monoclinic HfO$_2$, Te-for-O substitution (Te$_{\mathrm{O}}$), charge 0, on the O site with 3 Hf at 2.04 to 2.14 Å, atom: Hf with 6 O at 2.02 to 2.38 Å and 1 Te at 2.58 Å, 2.6 Å from the defect
functional: DFT-r2SCAN
ground-state q$_{Bader}$(Hf): 2.44 e
Δq$_{Bader}$(Hf) relative to the pristine bulk: -0.21 e